| compound | symmetry | theory | remark | formation energy [eV per atom] | lab value |
|---|---|---|---|---|---|
| CoFeSeTe | Pmm2 | MACE-MPA-0 (machine-learned potential) | doubtful: it includes the strain energy of another functional's geometry | -0.18 | - |
| zinc-blende CuCl | F-43m | PBE | - | -0.41 | formation enthalpy -137.2 kJ/mol (nantokite, 298 K) |
| OsLiO3 | R-3c | PBE | doubtful: it includes the strain energy of another functional's geometry | -1.37 | - |
| AlGa2ScO6 | R3 | PBE | - | -2.48 | - |